orthorhombic GeSi11 (Fmm2, No. 42), neutral vacancy on the Si sublattice (site 5 of 8), 36-atom supercell; r²SCAN (remark: doubtful: the moment doesn't fit the electron count, so bands are partly filled on this k-mesh); total magnetization of the cell 0.962 μB; largest local spin magnetic moment μ_spin 0.227 μB
tetragonal SrHfO3 (I4/mcm, No. 140), substitutional Sc impurity at the Sr site, on 1 of 6 sublattice sites; r²SCAN; total magnetization of the cell 1 μB; largest local spin magnetic moment μ_spin 0.688 μB
KAgZrF6 (P312), neutral K interstitial, 27-atom cell; PBEsol; total magnetization of the cell 1 μB; largest local spin magnetic moment μ_spin 0.161 μB
rhombohedral CdAl4P4Se (R3m, No. 160), neutral vacancy on the P sublattice (site 3 of 4), 40-atom supercell; PBEsol (remark: doubtful: the moment doesn't fit the electron count, so bands are partly filled on this k-mesh); total magnetization of the cell 0.778 μB; largest local spin magnetic moment μ_spin 0.066 μB
rhombohedral BaTl2S2 (R-3m, No. 166), substitutional Zn impurity at the Tl site, on 1 of 14 sublattice sites; r²SCAN+rVV10; total magnetization of the cell 1 μB
trigonal CrTiWN3 (P3m1, No. 156), neutral O interstitial, 24-atom supercell; HSE06 (remark: doubtful); total magnetization of the cell 6.022 μB; largest local spin magnetic moment μ_spin 2.494 μB
tetragonal TaNb2MoCo8 (P-4m2, No. 115), substitutional vanadium impurity at the Nb site, on 1 of 4 sublattice sites; PBEsol (remark: doubtful); total magnetization of the cell 3.618 μB
cubic C (Fd-3m, No. 227), Se on a lattice site, on 1 of 54 sublattice sites; WC (remark: doubtful); total magnetization of the cell 0.201 μB; largest local spin magnetic moment μ_spin 0.016 μB
monoclinic Mg3MoN4 (C2/m, No. 12), neutral vacancy on the N sublattice (site 2 of 3), 48-atom supercell; PBEsol; total magnetization of the cell 0.999 μB
Mg2InCr3S8 (R-3m), Cl substituting for S (next to 3 Cr and 1 Mg), 1 in 16; r²SCAN (remark: not the ground state); total magnetization of the cell 19 μB; largest local spin magnetic moment μ_spin 3.153 μB
monoclinic Cs2BaSn2Te4 (C2/m, No. 12), neutral vacancy on the Sn sublattice, 27-atom supercell; AM05 (remark: doubtful); total magnetization of the cell 0.500 μB; largest local spin magnetic moment μ_spin 0.238 μB
rhombohedral Sc2Zn2O5 (R3m, No. 160), substitutional Pb impurity at the Sc site (5-fold site), on 1 of 8 sublattice sites; r²SCAN+rVV10 (remark: doubtful: the run may have ended in a false, metastable or unconverged electronic or spin state); total magnetization of the cell 0.125 μB; largest local spin magnetic moment μ_spin 0.026 μB